Computed values

Within r2SCAN + spin-orbit coupling + Boltzmann transport with a constant mean free path, Ru2B3 [P6_3/mmc] (DFT-r2SCAN optimised crystal structure) (remark: not checked against measurements) is found to have a transverse ordinary magnetoresistance Δρ/ρ_0 (three-axis mean, B × mean free path = 100 T·nm) of 0.31 %, a transverse ordinary magnetoresistance Δρ/ρ_0 (three-axis mean, B × mean free path = 1000 T·nm) of 15 %, a three-axis-averaged longitudinal orbital magnetoresistance at Bλ = 100 T·nm of 0.024 % and a three-axis-averaged longitudinal orbital magnetoresistance at Bλ = 1000 T·nm of 0.96 %.

Within r2SCAN + Boltzmann transport with a constant mean free path, CsHg [P-1] (r2SCAN-optimized geometry with lattice parameters a < b < c) (remark: not checked against measurements) is found to have a transverse ordinary magnetoresistance Δρ/ρ_0 (three-axis mean, B × mean free path = 100 T·nm) of 2.7 %, a transverse ordinary magnetoresistance Δρ/ρ_0 (three-axis mean, B × mean free path = 1000 T·nm) of 59 %, a three-axis-averaged longitudinal orbital magnetoresistance at Bλ = 100 T·nm of 1.6 % and a three-axis-averaged longitudinal orbital magnetoresistance at Bλ = 1000 T·nm of 29 %.

YPtSi [Pnma] (after r2SCAN structural relaxation, unit cell with b < a < c) was studied in HSE06 + Boltzmann transport with a constant mean free path (remark: not checked against measurements), where its transverse ordinary magnetoresistance Δρ/ρ_0 (three-axis mean, B × mean free path = 100 T·nm) equals 2.5 %, its transverse ordinary magnetoresistance Δρ/ρ_0 (three-axis mean, B × mean free path = 1000 T·nm) equals 51 %, its three-axis-averaged longitudinal orbital magnetoresistance at Bλ = 100 T·nm equals 1.6 % and its three-axis-averaged longitudinal orbital magnetoresistance at Bλ = 1000 T·nm equals 26 %.

Y5Ni2Bi [I4/mcm] (DFT-r2SCAN optimised crystal structure) was studied in LAK + Boltzmann transport with a constant mean free path (remark: not checked against measurements), where its transverse ordinary magnetoresistance Δρ/ρ_0 (three-axis mean, B × mean free path = 100 T·nm) equals 5.9 %, its transverse ordinary magnetoresistance Δρ/ρ_0 (three-axis mean, B × mean free path = 1000 T·nm) equals 120 %, its three-axis-averaged longitudinal orbital magnetoresistance at Bλ = 100 T·nm equals 3.3 % and its three-axis-averaged longitudinal orbital magnetoresistance at Bλ = 1000 T·nm equals 35 %.

Within r2SCAN + Boltzmann transport with a constant mean free path, LaAl4 [I4/mmm] (DFT-r2SCAN optimised crystal structure) (remark: not checked against measurements) is found to have a transverse ordinary magnetoresistance Δρ/ρ_0 (three-axis mean, B × mean free path = 100 T·nm) of 1.7 %, a transverse ordinary magnetoresistance Δρ/ρ_0 (three-axis mean, B × mean free path = 1000 T·nm) of 37 %, a three-axis-averaged longitudinal orbital magnetoresistance at Bλ = 100 T·nm of 0.69 % and a three-axis-averaged longitudinal orbital magnetoresistance at Bλ = 1000 T·nm of 14 %.

Ni3Ti-type HfPd3 (DFT-r2SCAN optimised crystal structure) was studied in HSE06 + Boltzmann transport with a constant mean free path (remark: not checked against measurements), where its transverse ordinary magnetoresistance Δρ/ρ_0 (three-axis mean, B × mean free path = 100 T·nm) equals 0.79 %, its transverse ordinary magnetoresistance Δρ/ρ_0 (three-axis mean, B × mean free path = 1000 T·nm) equals 36 %, its three-axis-averaged longitudinal orbital magnetoresistance at Bλ = 100 T·nm equals 0.12 % and its three-axis-averaged longitudinal orbital magnetoresistance at Bλ = 1000 T·nm equals 3.2 %.

Within PBEsol + Boltzmann transport with a constant mean free path, La3Pd5Si [Imma] (after r2SCAN structural relaxation, unit cell with a < c < b) (remark: not checked against measurements) is found to have a transverse ordinary magnetoresistance Δρ/ρ_0 (three-axis mean, B × mean free path = 100 T·nm) of 4.5 %, a transverse ordinary magnetoresistance Δρ/ρ_0 (three-axis mean, B × mean free path = 1000 T·nm) of 100 %, a three-axis-averaged longitudinal orbital magnetoresistance at Bλ = 100 T·nm of 2.2 % and a three-axis-averaged longitudinal orbital magnetoresistance at Bλ = 1000 T·nm of 35 %.

Within PBEsol + Boltzmann transport with a constant mean free path, antifluorite diiridium phosphide (DFT-r2SCAN optimised crystal structure) (remark: not checked against measurements; the lattice has imaginary phonons at 295 K in one or more functionals) is found to have a transverse ordinary magnetoresistance Δρ/ρ_0 (three-axis mean, B × mean free path = 100 T·nm) of 0.44 %, a transverse ordinary magnetoresistance Δρ/ρ_0 (three-axis mean, B × mean free path = 1000 T·nm) of 16 %, a three-axis-averaged longitudinal orbital magnetoresistance at Bλ = 100 T·nm of 0.12 % and a three-axis-averaged longitudinal orbital magnetoresistance at Bλ = 1000 T·nm of 2.8 %.

Within r2SCAN + spin-orbit coupling + Boltzmann transport with a constant mean free path, YNi12B6 [R-3m] (r2SCAN structure) (remark: not checked against measurements) is found to have a transverse ordinary magnetoresistance Δρ/ρ_0 (three-axis mean, B × mean free path = 100 T·nm) of 2.1 %, a transverse ordinary magnetoresistance Δρ/ρ_0 (three-axis mean, B × mean free path = 1000 T·nm) of 50 %, a three-axis-averaged longitudinal orbital magnetoresistance at Bλ = 100 T·nm of 0.95 % and a three-axis-averaged longitudinal orbital magnetoresistance at Bλ = 1000 T·nm of 21 %.

Nb2CAs MAX phase [P63/mmc] (r2SCAN structure) was studied in HSE06 + Boltzmann transport with a constant mean free path (remark: not checked against measurements), where its transverse ordinary magnetoresistance Δρ/ρ_0 (three-axis mean, B × mean free path = 100 T·nm) equals 0.77 %, its transverse ordinary magnetoresistance Δρ/ρ_0 (three-axis mean, B × mean free path = 1000 T·nm) equals 26 %, its three-axis-averaged longitudinal orbital magnetoresistance at Bλ = 100 T·nm equals 0.49 % and its three-axis-averaged longitudinal orbital magnetoresistance at Bλ = 1000 T·nm equals 14 %.

Within r2SCAN + Boltzmann transport with a constant mean free path, MoNiP8 [P-31c] (r2SCAN structure) (remark: not checked against measurements) is found to have a transverse ordinary magnetoresistance Δρ/ρ_0 (three-axis mean, B × mean free path = 100 T·nm) of 5.6 %, a transverse ordinary magnetoresistance Δρ/ρ_0 (three-axis mean, B × mean free path = 1000 T·nm) of 140 %, a three-axis-averaged longitudinal orbital magnetoresistance at Bλ = 100 T·nm of 3.0 % and a three-axis-averaged longitudinal orbital magnetoresistance at Bλ = 1000 T·nm of 44 %.

Ni4Au2Si7 [C2/m] (relaxed using the r2SCAN functional, b the shortest axis and a the longest) was studied in r2SCAN + spin-orbit coupling + Boltzmann transport with a constant mean free path (remark: not checked against measurements), where its transverse ordinary magnetoresistance Δρ/ρ_0 (three-axis mean, B × mean free path = 100 T·nm) equals 1.5 %, its transverse ordinary magnetoresistance Δρ/ρ_0 (three-axis mean, B × mean free path = 1000 T·nm) equals 40 %, its three-axis-averaged longitudinal orbital magnetoresistance at Bλ = 100 T·nm equals 0.76 % and its three-axis-averaged longitudinal orbital magnetoresistance at Bλ = 1000 T·nm equals 18 %.

KCu4As2 [R-3m] (DFT-r2SCAN optimised crystal structure) was studied in HSE06 + Boltzmann transport with a constant mean free path (remark: not checked against measurements), where its transverse ordinary magnetoresistance Δρ/ρ_0 (three-axis mean, B × mean free path = 100 T·nm) equals 1.1 %, its transverse ordinary magnetoresistance Δρ/ρ_0 (three-axis mean, B × mean free path = 1000 T·nm) equals 40 %, its three-axis-averaged longitudinal orbital magnetoresistance at Bλ = 100 T·nm equals 1.1 % and its three-axis-averaged longitudinal orbital magnetoresistance at Bλ = 1000 T·nm equals 24 %.

Within r2SCAN + Boltzmann transport with a constant mean free path, Lu5NiPb3 [P63/mcm] (r2SCAN structure) (remark: not checked against measurements) is found to have a transverse ordinary magnetoresistance Δρ/ρ_0 (three-axis mean, B × mean free path = 100 T·nm) of 6.1 %, a transverse ordinary magnetoresistance Δρ/ρ_0 (three-axis mean, B × mean free path = 1000 T·nm) of 130 %, a three-axis-averaged longitudinal orbital magnetoresistance at Bλ = 100 T·nm of 3.4 % and a three-axis-averaged longitudinal orbital magnetoresistance at Bλ = 1000 T·nm of 45 %.

Lu3Pd4 [R-3] (DFT-r2SCAN optimised crystal structure) was studied in r2SCAN + spin-orbit coupling + Boltzmann transport with a constant mean free path (remark: not checked against measurements), where its transverse ordinary magnetoresistance Δρ/ρ_0 (three-axis mean, B × mean free path = 100 T·nm) equals 2.4 %, its transverse ordinary magnetoresistance Δρ/ρ_0 (three-axis mean, B × mean free path = 1000 T·nm) equals 55 %, its three-axis-averaged longitudinal orbital magnetoresistance at Bλ = 100 T·nm equals 1.1 % and its three-axis-averaged longitudinal orbital magnetoresistance at Bλ = 1000 T·nm equals 25 %.

Within r2SCAN + spin-orbit coupling + Boltzmann transport with a constant mean free path, C11b Hf2Cu (DFT-r2SCAN optimised crystal structure) (remark: not checked against measurements) is found to have a transverse ordinary magnetoresistance Δρ/ρ_0 (three-axis mean, B × mean free path = 100 T·nm) of 1.3 %, a transverse ordinary magnetoresistance Δρ/ρ_0 (three-axis mean, B × mean free path = 1000 T·nm) of 45 %, a three-axis-averaged longitudinal orbital magnetoresistance at Bλ = 100 T·nm of 0.46 % and a three-axis-averaged longitudinal orbital magnetoresistance at Bλ = 1000 T·nm of 11 %.

Within LAK + Boltzmann transport with a constant mean free path, fluorite-type AuIn2 (DFT-r2SCAN optimised crystal structure) (remark: not checked against measurements) is found to have a transverse ordinary magnetoresistance Δρ/ρ_0 (three-axis mean, B × mean free path = 100 T·nm) of 1.2 %, a transverse ordinary magnetoresistance Δρ/ρ_0 (three-axis mean, B × mean free path = 1000 T·nm) of 31 %, a three-axis-averaged longitudinal orbital magnetoresistance at Bλ = 100 T·nm of 0.84 % and a three-axis-averaged longitudinal orbital magnetoresistance at Bλ = 1000 T·nm of 19 %.

Within HSE06 + Boltzmann transport with a constant mean free path, MgZn2-type Na2Ba (DFT-r2SCAN optimised crystal structure) (remark: not checked against measurements; a lower, magnetic state may exist) is found to have a transverse ordinary magnetoresistance Δρ/ρ_0 (three-axis mean, B × mean free path = 100 T·nm) of 5.6 %, a transverse ordinary magnetoresistance Δρ/ρ_0 (three-axis mean, B × mean free path = 1000 T·nm) of 110 %, a three-axis-averaged longitudinal orbital magnetoresistance at Bλ = 100 T·nm of 2.3 % and a three-axis-averaged longitudinal orbital magnetoresistance at Bλ = 1000 T·nm of 24 %.

D019 Al3Y [P63/mmc] (r2SCAN structure) was studied in r2SCAN + Boltzmann transport with a constant mean free path (remark: not checked against measurements), where its transverse ordinary magnetoresistance Δρ/ρ_0 (three-axis mean, B × mean free path = 100 T·nm) equals 2.5 %, its transverse ordinary magnetoresistance Δρ/ρ_0 (three-axis mean, B × mean free path = 1000 T·nm) equals 58 %, its three-axis-averaged longitudinal orbital magnetoresistance at Bλ = 100 T·nm equals 1.3 % and its three-axis-averaged longitudinal orbital magnetoresistance at Bλ = 1000 T·nm equals 31 %.

Within HSE06 + Boltzmann transport with a constant mean free path, CaZn2 [P6_3/mmc] (DFT-r2SCAN optimised crystal structure) (remark: not checked against measurements) is found to have a transverse ordinary magnetoresistance Δρ/ρ_0 (three-axis mean, B × mean free path = 100 T·nm) of 2.6 %, a transverse ordinary magnetoresistance Δρ/ρ_0 (three-axis mean, B × mean free path = 1000 T·nm) of 55 %, a three-axis-averaged longitudinal orbital magnetoresistance at Bλ = 100 T·nm of 1.0 % and a three-axis-averaged longitudinal orbital magnetoresistance at Bλ = 1000 T·nm of 16 %.

La7Pd3 [P63mc] (r2SCAN structure) was studied in LAK + Boltzmann transport with a constant mean free path (remark: not checked against measurements), where its transverse ordinary magnetoresistance Δρ/ρ_0 (three-axis mean, B × mean free path = 100 T·nm) equals 4.7 %, its transverse ordinary magnetoresistance Δρ/ρ_0 (three-axis mean, B × mean free path = 1000 T·nm) equals 130 %, its three-axis-averaged longitudinal orbital magnetoresistance at Bλ = 100 T·nm equals 2.2 % and its three-axis-averaged longitudinal orbital magnetoresistance at Bλ = 1000 T·nm equals 39 %.

Within r2SCAN + Boltzmann transport with a constant mean free path, Rh2Ga9 [Pc] (after r2SCAN structural relaxation, unit cell with b < a < c) (remark: not checked against measurements) is found to have a transverse ordinary magnetoresistance Δρ/ρ_0 (three-axis mean, B × mean free path = 100 T·nm) of 3.3 %, a transverse ordinary magnetoresistance Δρ/ρ_0 (three-axis mean, B × mean free path = 1000 T·nm) of 67 %, a three-axis-averaged longitudinal orbital magnetoresistance at Bλ = 100 T·nm of 1.4 % and a three-axis-averaged longitudinal orbital magnetoresistance at Bλ = 1000 T·nm of 25 %.

Within LAK + Boltzmann transport with a constant mean free path, NbBe2 [Fd-3m] (DFT-r2SCAN optimised crystal structure) (remark: not checked against measurements) is found to have a transverse ordinary magnetoresistance Δρ/ρ_0 (three-axis mean, B × mean free path = 100 T·nm) of 1.4 %, a transverse ordinary magnetoresistance Δρ/ρ_0 (three-axis mean, B × mean free path = 1000 T·nm) of 54 %, a three-axis-averaged longitudinal orbital magnetoresistance at Bλ = 100 T·nm of 0.90 % and a three-axis-averaged longitudinal orbital magnetoresistance at Bλ = 1000 T·nm of 20 %.

CaAuAl [Pnma] (after r2SCAN structural relaxation, unit cell with b < a < c) was studied in r2SCAN + spin-orbit coupling + Boltzmann transport with a constant mean free path (remark: not checked against measurements), where its transverse ordinary magnetoresistance Δρ/ρ_0 (three-axis mean, B × mean free path = 100 T·nm) equals 2.2 %, its transverse ordinary magnetoresistance Δρ/ρ_0 (three-axis mean, B × mean free path = 1000 T·nm) equals 52 %, its three-axis-averaged longitudinal orbital magnetoresistance at Bλ = 100 T·nm equals 0.65 % and its three-axis-averaged longitudinal orbital magnetoresistance at Bλ = 1000 T·nm equals 15 %.

Pt5HgP [P4/mmm] (DFT-r2SCAN optimised crystal structure) was studied in LAK + Boltzmann transport with a constant mean free path (remark: not checked against measurements), where its transverse ordinary magnetoresistance Δρ/ρ_0 (three-axis mean, B × mean free path = 100 T·nm) equals 1.9 %, its transverse ordinary magnetoresistance Δρ/ρ_0 (three-axis mean, B × mean free path = 1000 T·nm) equals 40 %, its three-axis-averaged longitudinal orbital magnetoresistance at Bλ = 100 T·nm equals 0.65 % and its three-axis-averaged longitudinal orbital magnetoresistance at Bλ = 1000 T·nm equals 13 %.

SrNi4Sn2 [I4/mcm] (DFT-r2SCAN optimised crystal structure) was studied in r2SCAN + Boltzmann transport with a constant mean free path (remark: not checked against measurements), where its transverse ordinary magnetoresistance Δρ/ρ_0 (three-axis mean, B × mean free path = 100 T·nm) equals 3.6 %, its transverse ordinary magnetoresistance Δρ/ρ_0 (three-axis mean, B × mean free path = 1000 T·nm) equals 56 %, its three-axis-averaged longitudinal orbital magnetoresistance at Bλ = 100 T·nm equals 1.7 % and its three-axis-averaged longitudinal orbital magnetoresistance at Bλ = 1000 T·nm equals 26 %.

LaMg2Cu9 [P6_3/mmc] (DFT-r2SCAN optimised crystal structure) was studied in r2SCAN + spin-orbit coupling + Boltzmann transport with a constant mean free path (remark: not checked against measurements), where its transverse ordinary magnetoresistance Δρ/ρ_0 (three-axis mean, B × mean free path = 100 T·nm) equals 9.8 %, its transverse ordinary magnetoresistance Δρ/ρ_0 (three-axis mean, B × mean free path = 1000 T·nm) equals 170 %, its three-axis-averaged longitudinal orbital magnetoresistance at Bλ = 100 T·nm equals 2.9 % and its three-axis-averaged longitudinal orbital magnetoresistance at Bλ = 1000 T·nm equals 32 %.

Zr5AgIn3 [P63/mcm] (r2SCAN structure) was studied in r2SCAN + spin-orbit coupling + Boltzmann transport with a constant mean free path (remark: not checked against measurements), where its transverse ordinary magnetoresistance Δρ/ρ_0 (three-axis mean, B × mean free path = 100 T·nm) equals 5.9 %, its transverse ordinary magnetoresistance Δρ/ρ_0 (three-axis mean, B × mean free path = 1000 T·nm) equals 110 %, its three-axis-averaged longitudinal orbital magnetoresistance at Bλ = 100 T·nm equals 3.2 % and its three-axis-averaged longitudinal orbital magnetoresistance at Bλ = 1000 T·nm equals 43 %.

Rh8Zn5B4 [Cmmm] (r2SCAN-relaxed structure, c < a < b) was studied in LAK + Boltzmann transport with a constant mean free path (remark: not checked against measurements), where its transverse ordinary magnetoresistance Δρ/ρ_0 (three-axis mean, B × mean free path = 100 T·nm) equals 3.0 %, its transverse ordinary magnetoresistance Δρ/ρ_0 (three-axis mean, B × mean free path = 1000 T·nm) equals 69 %, its three-axis-averaged longitudinal orbital magnetoresistance at Bλ = 100 T·nm equals 1.6 % and its three-axis-averaged longitudinal orbital magnetoresistance at Bλ = 1000 T·nm equals 28 %.

EuGe2-type CaSi2 [P-3m1] (r2SCAN structure) was studied in PBEsol + Boltzmann transport with a constant mean free path (remark: not checked against measurements), where its transverse ordinary magnetoresistance Δρ/ρ_0 (three-axis mean, B × mean free path = 100 T·nm) equals 0.73 %, its transverse ordinary magnetoresistance Δρ/ρ_0 (three-axis mean, B × mean free path = 1000 T·nm) equals 36 %, its three-axis-averaged longitudinal orbital magnetoresistance at Bλ = 100 T·nm equals 0.23 % and its three-axis-averaged longitudinal orbital magnetoresistance at Bλ = 1000 T·nm equals 8.8 %.

B11 TiAu [P4/nmm] (DFT-r2SCAN optimised crystal structure) was studied in HSE06 + Boltzmann transport with a constant mean free path (remark: not checked against measurements), where its transverse ordinary magnetoresistance Δρ/ρ_0 (three-axis mean, B × mean free path = 100 T·nm) equals 0.26 %, its transverse ordinary magnetoresistance Δρ/ρ_0 (three-axis mean, B × mean free path = 1000 T·nm) equals 14 %, its three-axis-averaged longitudinal orbital magnetoresistance at Bλ = 100 T·nm equals 0.072 % and its three-axis-averaged longitudinal orbital magnetoresistance at Bλ = 1000 T·nm equals 3.1 %.

Within r2SCAN + spin-orbit coupling + Boltzmann transport with a constant mean free path, Ca4Rh3H12 [Im-3m] (DFT-r2SCAN optimised crystal structure) (remark: not checked against measurements) is found to have a transverse ordinary magnetoresistance Δρ/ρ_0 (three-axis mean, B × mean free path = 100 T·nm) of 1.4 %, a transverse ordinary magnetoresistance Δρ/ρ_0 (three-axis mean, B × mean free path = 1000 T·nm) of 30 %, a three-axis-averaged longitudinal orbital magnetoresistance at Bλ = 100 T·nm of 0.13 % and a three-axis-averaged longitudinal orbital magnetoresistance at Bλ = 1000 T·nm of 0.98 %.